Computed values

TiCdO2Se in P4/mmm
functional: DFT (PBEsol)
density of electronic states g(E) within roughly 0.2 eV on either side of the Fermi level: 0.155 states/eV per atom

Ag3Li3NAs in P3m1
functional: DFT (PBEsol)
density of electronic states g(E) within roughly 0.2 eV on either side of the Fermi level: 0.135 states/eV per atom

Ga2SbCl in P-6m2, P = 2 GPa
functional: rSCAN
density of electronic states g(E) within roughly 0.2 eV on either side of the Fermi level: 0.263 states/eV per atom

Bi2Te3-type In2Te3 in R-3m, on the lattice of Sb2Te3
functional: PBE+D3(BJ)
density of electronic states g(E) within roughly 0.2 eV on either side of the Fermi level: 0.330 states/eV per atom

Sn2Ag3Au3 in Pmm2
functional: DFT (PBE)
density of electronic states g(E) within roughly 0.2 eV on either side of the Fermi level: 0.308 states/eV per atom

NaTiNb2O6 in P4/mmm
functional: DFT (PBE)
remark: doubtful
density of electronic states g(E) within roughly 0.2 eV on either side of the Fermi level: 0.321 states/eV per atom
degree of spin polarisation around EF: 39.61 %

NiTiSi in P-62m
functional: r2SCAN meta-GGA
remark: doubtful
density of electronic states g(E) within roughly 0.2 eV on either side of the Fermi level: 0.305 states/eV per atom

Ti2CN in P4/mmm, ε_[100] = +0.8%, uniaxial
functional: DFT (PBE)
density of electronic states g(E) within roughly 0.2 eV on either side of the Fermi level: 0.323 states/eV per atom
mean magnitude of the group velocity on the Fermi surface: 5.902 10⁵ m/s
strain energy Es: 0.927 meV atom⁻¹
longitudinal stress in uniaxial tension (+) or compression (−): 3.708 GPa